First-principles data

HfTiO4 (space group I41md, no. 109); DFT-PBE (remark: doubtful: it includes the strain energy of another functional's geometry); E_mix (ref. TiO2 and HfO2, both P42/mnm): 16.91 meV/atom
HfTi3O8 (space group Immm); DFT (LDA) (remark: doubtful: it includes the strain energy of another functional's geometry); E_mix (ref. TiO2 and HfO2, both P42/mnm): 18.99 meV/atom